DFT results

a Se vacancy near the interface of amorphous Al2O3 on monolayer WSe2, 1.5 Å into the monolayer WSe2 from interface 2, at a site bonded to 3 W by HISS (remark: one site in one model; not converged with the cell's size; the same calculation in HSE06 missed its lab check) -> -1/-2 transition energy above the valence-band top of single-layer WSe2 1.80 eV